DFT results

Crystal	Symmetry	Method	Magnetization M [μB per atom]
FeSrO$_2$Cl	Cmcm	r2SCAN+U	0.0
AuBa$_2$O$_2$Br	R-3m	r2SCAN+rVV10	0.0